Si2CGe (Pmm2), Sn substituting for Si (site 6 of 6), 1 in 24 by PET-OMat-S (machine-learned potential) → substitution energy 1.14 eV
VInCd$_{2}$As$_{4}$ (I-4, No. 82), Ti substitutional on vanadium (Ti$_{\mathrm{V}}$), substituted fraction x = 1/4 by DFT-HSE06 → substitution energy -0.61 eV
Ni$_{2}$La$_{2}$GeSi (P4mm, No. 99), Cu substitutional on Si (Cu$_{\mathrm{Si}}$), substituted fraction x = 1/4 by DFT-PBEsol → substitution energy 1.75 eV
ζ′-SnAu$_{5}$, Co substitutional on Sn (Co$_{\mathrm{Sn}}$), substituted fraction x = 1/4 by DFT-r2SCAN (remark: doubtful) → substitution energy 0.78 eV